First-principles data

crystal	space group	case	functional	remark	result
wet-etch step in which aqueous HF breaks the Ga-N bond of [Ga(OH)₃-NH₂]⁻ (model cluster for GaN at high pH)	-	3 extra explicit H2O, [etchant] = 1 M, incoming ligand coordinates to the metal first	ωB97M-V/SMD//B3LYP-D4	this method missed its lab check; includes the metal's uptake of water; the metal may hold too few waters	electronic energy of the reactant complex relative to the separated reactants -132.9 kJ/mol; electronic energy of the first transition state relative to the separated reactants (Ga-F forms) -122.2 kJ/mol; electronic energy of the intermediate relative to the separated reactants (with the bond whole and a new group other than water on the metal) -151.3 kJ/mol; electronic energy of the second transition state relative to the separated reactants (Ga-N breaks) -118.1 kJ/mol; electronic energy of the product complex relative to the separated reactants -124.5 kJ/mol
diamond cubic silicon	Fd3̄m	substitutional yttrium impurity (YSi), q = 0, S = 1/2, approximately C1 symmetry	DD-PBE0 on HSE06 geometries	sensitive to the k-mesh	net spin on all the Si atoms 0.95 electrons; net spin on all the Y atoms 0.05 electrons
2H-MoS2 (P63/mmc) with Nb on 2% of the Mo sites (3.7×10²⁰ cm⁻³)	-	bulk layered crystal, periodic array of neutral dopants, at the undoped r2SCAN+rVV10 lattice, no spin-orbit coupling	LAK on r2SCAN+rVV10 geometries	the same calculation in HSE06 missed its lab check	calculated change in the band gap on doping (between the host-like band edges) -0.026 eV
formation of the Cl⁺ fragment ion from gaseous GeCl(NH₂)⁺ by neutral loss of Ge(NH₂)	-	-	ωB97M-V//ωB97X-D3(BJ)	not checked against measurements	dissociation energy at 0 K 7.66 eV
θ-Al2O3	C2/m	N on O's site next to a vacancy of O, in its lowest form at each charge	HSE	not checked against measurements	change in formation energy at a hydrostatic volume change of -1.5% (charge +1, Fermi level at the valence band top) 58 meV; change in formation energy at a hydrostatic volume change of +1.5% (charge +1, Fermi level at the valence band top) -67 meV; change in formation energy at -2% biaxial strain in the (001) plane (charge +1, Fermi level at the valence band top) -54 meV; change in formation energy at +2% biaxial strain in the (001) plane (charge +1, Fermi level at the valence band top) -34 meV; change in formation energy at -1% strain under uniaxial stress along [100] (charge +1, Fermi level at the valence band top) -2 meV; change in formation energy at +1% strain under uniaxial stress along [100] (charge +1, Fermi level at the valence band top) -9 meV
gas-phase reaction MoH2Cp2 + SiH3OH → MoH(OSiH3)Cp2 + H2	-	second reactant: a molecular model of a lone silanol, in its smallest model; surface modeled: silica	transition-state theory with Eckart tunneling on ωB97M-V//ωB97X-D3(BJ)	not checked against measurements	log10 of the reaction probability per collision (100 °C, high-pressure limit) -30.3; log10 of the reaction probability per collision (200 °C, high-pressure limit) -24.9; log10 of the reaction probability per collision (300 °C, high-pressure limit) -21.4; log10 of the reaction probability per collision (400 °C, high-pressure limit) -18.9
Hf-doped Σ3 (112)[11̄0] symmetric tilt grain boundary in bcc Mo	-	0.73 nm² per solute atom	RPBE	the same calculation in r2SCAN missed its lab check	segregation energy from a substitutional site in bulk Mo (negative if bound) (most stable site) -0.04 eV
beta-silicon nitride	-	hydrogen–phosphorus complex (Hᵢ–P_Si), spin state with total moment 0 μB for defect charge +2 and 1 μB for defect charge +1, metastable form of the defect at charge +1	HSE	one charge is never the lowest (negative U); the pair isn't bound at some charges	mass-weighted displacement ΔQ between the charge states (+2/+1) 2.16 amu^½ Å; largest displacement of an atom between the charge states (+2/+1) 0.23 Å
the gas-phase ion-pair formation e⁻ + AlMe3(NH3) → AlMe3⁻ + NH3⁺ + e⁻	-	-	PBE0-D3(BJ)//ωB97X-D3(BJ)	not checked against measurements	thermochemical threshold energy at 0 K 11.00 eV
titanium-doped Hf₀.₅Zr₀.₅O₂ in the polar Pca2_1 phase, Ti on 6.25% of cation sites	-	one Hf₁₅Zr₁₅Ti₂O₆₄ quasi-random supercell as a single-domain (001) film, equibiaxial strain of +3%, Voigt axes set with 1 on the long axis and 3 on the polarization vector counted from the fluorite structure	r2SCAN+rVV10	not checked against measurements	piezoelectric constant d33,f of a clamped film (along its normal) -9.48 pm/V
hydrogen in-diffusion at Pd(111)	-	H areal density 1.7 × 10¹⁴ cm⁻², depth 0–2.15 Å → 2.15–4.3 Å, lowest-energy subsurface site in each range, w/o tunneling	RPBE + harmonic transition-state theory on rescaled rev-vdW-DF2 geometries and vibrations	-	log10 of the rate constant in s⁻¹ (200 °C) 9.6; log10 of the rate constant in s⁻¹ (300 °C) 10.2; log10 of the rate constant in s⁻¹ (400 °C) 10.6
the 180° domain wall on (100) in polar orthorhombic (Pca21) ZrO2	-	with the tetragonal pattern kept and the polar layers in register, strained across the polar axis by -1.5% along a and 0% along b	HSE06 on r2SCAN+rVV10 geometries	not checked against measurements	calculated band gap (of a single domain, on the supercell's k-mesh) 5.55 eV; calculated band gap (with the walls, on the supercell's k-mesh) 5.43 eV; valence band edge relative to a single domain's 0.03 eV; conduction band edge relative to a single domain's -0.09 eV
isolated neutral As–Y diatomic system	-	head-on approach along the lowest potential curve found, at the stated c.m. energy	scalar-relativistic Hartree-Fock	not checked against measurements	distance of closest approach (at 1000 eV) 0.619 Å; distance of closest approach (at 3000 eV) 0.4371 Å
gaseous WO	-	name: tungsten monoxide	r2SCAN-D4//ωB97X-D3(BJ)	the singlet is spin-contaminated, so the true gap is probably about twice this; a ground state's spin is unsure	electronic energy of the singlet relative to the triplet -0.03 eV
dissociative electron attachment to gas-phase TaOF₃ yielding F⁻ and TaOF₂	-	-	PBE0-D3(BJ)//ωB97X-D3(BJ)	not checked against measurements	thermochemical threshold energy at 0 K 3.20 eV
T-phase (P42/nmc) HfO₂ (112) film with 8 layers of metal ions and vacuum on both sides	-	Miller indices referred to a 3.6 × 3.6 × 5.2 Å cell, 3 HCl adsorbed per 36 Å² surface cell on each side	LDA on r2SCAN+rVV10 geometries	not checked against measurements	energy of the crystal that it was cut from relative to the bulk monoclinic (P21/c) phase 114.6 meV per cation